Simulation summary

compound & symmetry & system & expt. & functional & calculated band gap [eV] \\
\hline
MgZnO2 & R-3m & +4.5% uniaxial strain along [0001], other dimensions held & Mg0.5Zn0.5O (alloy): band gap = 4.5 eV (film, metastable solid solution) & PBE0@PBE & 4.41 \\